Ge on Ga's site next to Zn on Ga's site in beta-Ga2O3 (space group C2/m) (charge +1, spin 1/2, on the Ga site with 4 O at a mean 1.84 Å and the Ga site with 4 O at a mean 1.84 Å, about C1 symmetry, nucleus: Ga with 6 O at 1.93 to 2.07 Å, 2.03 Å from the atom with the most spin) was studied in DD-PBE0 on HSE06 geometries (remark: the sign means little, as η is near 1), where its quadrupole coupling eQVzz/h of ⁶⁹Ga equals 11.2 MHz. Within DD-PBE0 on HSE06 geometries, Ga-site Cd in gallium nitride (charge 0, spin 1/2, about Cs symmetry, nucleus: Ga with 4 N at 1.93 to 1.94 Å, 1.94 Å from the atom with the most spin, mean of 2 alike) is found to have a quadrupole coupling eQVzz/h of ⁶⁹Ga of 10.8 MHz and a net spin on the atom (in its Voronoi cell) of -0.005 electrons. Within DD-PBE0 on HSE06 geometries, Sn on Ga's site next to Zn on Ga's site in InGaZnO4 (space group P2/m) (Ga and Zn ordered in rows, charge +1, spin 1/2, about C1 symmetry, nucleus: Ga with 5 O at 1.85 to 2.15 Å, 1.94 Å from the atom with the most spin) is found to have a quadrupole coupling eQVzz/h of ⁶⁹Ga of 19.4 MHz and a net spin on the atom (in its Voronoi cell) of -0.010 electrons. Al-site Ga complexed with a missing O atom in α-alumina (space group R-3c) (charge -1, spin 1/2, about C1 symmetry, nucleus: Ga with 3 O at 1.99 to 2.21 Å, part of the defect and with the most spin) was studied in DD-PBE0 on HSE06 geometries, where its quadrupole coupling eQVzz/h of ⁶⁹Ga equals 61.1 MHz and its net spin on the atom (in its Voronoi cell) equals 0.296 electrons. Within HSE06, Si-site Ga complexed with interstitial F in 4H-silicon carbide (4H polytype, charge -1, spin 1/2, on the hexagonal site of Si, about C1 symmetry, nucleus: Ga with 3 C at 1.93 to 2.00 Å and 1 F at 1.95 Å, part of the defect, 2.51 Å from the atom with the most spin) (remark: this charge is never the stable one) is found to have a quadrupole coupling eQVzz/h of ⁶⁹Ga of 87.2 MHz, a field-gradient asymmetry η of 0.06, a net spin on the atom (in its Voronoi cell) of 0.045 electrons, a net s spin on the atom (in its PAW sphere) of -0.003 electrons, a net p spin on the atom (in its PAW sphere) of 0.021 electrons and a net d spin on the atom (in its PAW sphere) of 0.011 electrons.